crystal  symmetry  case  method  remark  result
Pca2₁ ZrO₂ with 6.25% La on cation sites, compensated by vacancies on 1.56% of O sites  -  (111) film, -3% biaxial strain, one Zr₃₀La₂O₆₃ SQS, lowest-barrier unconstrained switching path found, 32 f.u.  r²SCAN  not checked against measurements  polarization switching barrier 28.8 meV per formula unit
otherwise uncovered (110) surface of InP  -  reaction Al(CH3)2* → AlCH3* + CH3* (decomposition of an adsorbed fragment; the group's CH3 moves to a surface In atom that is bonded to its site, and its Al atom bonds to a surface P atom that is two bonds from its site) at two bonded surface atoms (In-CH3 and P-Al(CH3)2), in-plane supercell area 1.47 nm²  r2SCAN+rVV10  this method missed its lab check on barriers; the surface rearranged as it relaxed  reaction barrier referenced to the starting point of the path 0.75 eV; reverse barrier 0.33 eV
α-beryllium oxide  -  sulfur–vacancy complex (S_O–V_O), at the lowest point of the migration energy curve  HSE  a rival form or path lies close; not checked against measurements  defect relaxation volume in charge state +2 at E_F = E_VBM 17.4 Å^3; relaxation volume in charge state +2 with the Fermi level at the conduction band minimum 33.4 Å^3
clean GaAs(110)  -  reaction Zn(C2H5)2(g) → ZnC2H5* + C2H5* (dissociative adsorption; ZnC2H5 goes to the As atom and C2H5 to the Ga atom) at two bonded surface atoms (bare Ga and bare As), 1.35 nm² cell  r2SCAN+rVV10  not checked against measurements  pre-reaction adsorption energy, negative when bound -1.00 eV; E(product) − E(separated reactants) -1.58 eV
adsorbate-free α-Al₂O₃(11̄02)  -  ordered monolayer of the amine C6H7N (R-NH2 → RNH2*, R = phenyl), Γ = 2.74 molecules nm⁻², 2/cell  rev-vdW-DF2  not checked against measurements  reaction energy per molecule relative to the uncoated surface and gas-phase molecules (negative = favorable) -1.88 eV; area-normalised energy of reaction between the uncoated substrate and the vapour (negative when exothermic) -5.2 eV/nm²
a shorted capacitor of polar (Pca21) ZrO2 (001) between W(110) electrodes  -  8 cation planes thick, bcc W strained to fit the film, abrupt single-domain model, polarization counted from cubic fluorite, with 1/2 O removed for each outermost cation at its top interface, polarized toward the top interface  TASK on r2SCAN+rVV10 geometries  not checked against measurements  top-contact Schottky barrier for electrons minus that of the stoichiometric contact -0.65 eV
bare TiC(100)  -  ordered monolayer of the thiol C4H10S (R-SH → RS* + ½ H2, R = butyl), 4.29 molecules per nm², 2 per cell  optB88-vdW on rev-vdW-DF2 geometries  not checked against measurements; noisy by about 0.05 eV  work function of the surface without the monolayer 4.70 eV
β phase of the c(4×4) reconstruction of clean AlAs(001)  -  reaction PH2C(CH3)3(g) → PHC(CH3)3* + H* (dissociative adsorption) at the two atoms of one dimer (bare As and bare As), dimer in the middle of its block, 1.28 nm² surface cell  r2SCAN+rVV10  other bonds change too  ZPE correction to ΔE_r, separated reactants → product -0.04 eV
(001)-oriented polar orthorhombic ZrO₂ (space group Pca2_1) between short-circuited (110)-oriented molybdenum electrodes  -  8 cation planes thick, bcc Mo strained to fit the film, abrupt single-domain model, polarization counted from cubic fluorite, with 1 O removed for each outermost cation at its top interface, polarized toward the top interface  LDA on r2SCAN+rVV10 geometries  not checked against measurements; a band edge may be pinned at the Fermi level  top-contact Schottky barrier for electrons minus that of the stoichiometric contact -0.79 eV
C-type yttrium oxide  -  antimony dopant on an yttrium site (Sb_Y), charge +1, spin 1/2, on the Y site with 6 O at a mean 2.28 Å, about C3 symmetry, nucleus: Y with 6 O at 2.24 to 2.33 Å, 4.01 Å from the atom with the most spin, mean of 3 alike  HSE  this charge is never the stable one  site spin magnetisation (Voronoi-cell integration) 0.003 electrons; p-orbital spin population in the atom's PAW sphere 0.001 electrons; d-projected spin magnetization within the atom's PAW sphere 0.002 electrons
(0001) face of beta-Si₃N₄ bearing 6.0 chlorine atoms and 6.0 NH groups per square nanometer  -  etch step (*N)2(*NH)SiCl + HCl(g) + H2O(g) → (*N)2SiCl2···*NH2 + H2O(g) (HCl adding across the Si-N back bond (to *NH), with H2O as the proton's relay), A_cell = 1.50 nm²  HSE06-D3(BJ)//r2SCAN+rVV10  not checked against measurements  energy of co-adsorption of both molecules prior to reaction (exothermic negative) -0.59 eV; ΔE_rxn with reactants and products at infinite separation 1.72 eV
rhodium  Fm3̄m, #225  randomly distributed W_Rh substitutional defects, c = 5.8/100 per lattice site, no phonons, direction-averaged  r2SCAN + Kubo-Greenwood on PBEsol geometries  -  residual electrical resistivity 13.9 μΩ-cm; residual resistivity per unit defect concentration 2.4 μΩ cm per % of sites